Computed values

When a defect pair of a substitutional Mn impurity at the Ga site and a substitutional B impurity at the Ga site (Mn(Ga)–B(Ga)) in gallium(III) nitride (charge +2, spin 1, about Cs symmetry, nucleus: Ga with 4 N at 1.93 to 2.03 Å, 3.19 Å from the atom with the most spin, mean of 2 alike) is calculated with r²SCAN on HSE06 geometries, the nuclear quadrupole coupling constant (NQCC) of gallium-69 is 21.0 MHz and the net spin within the atom's Voronoi cell is 0.009 electrons.
When a substitutional Tc impurity at the Ga site in monoclinic Ga2O3 (charge +1, spin 3/2, on the Ga site with 6 O at a mean 2.00 Å, about Cs symmetry, nucleus: Ga with 6 O at 1.92 to 2.13 Å, 3.1 Å from the atom with the most spin, mean of 2 alike) is calculated with PBEsol on HSE06 geometries, the nuclear quadrupole coupling constant (NQCC) of gallium-69 is 11.0 MHz and the net spin within the atom's Voronoi cell is 0.012 electrons.